According to r²SCAN, Zn6Nb7 (space group R-3m) has a small-sphere absorption in water over the 400–700 nm range of 11 μm²/μm³ and a small-sphere absorption in water over the 700–1350 nm range of 3.6 μm²/μm³.